First-principles data

LDA predicts that tetragonal ordered Cd0.8Mg0.2Se in I-4, tetragonal has a hole mass (harmonic mean over directions) of 0.205 m_e.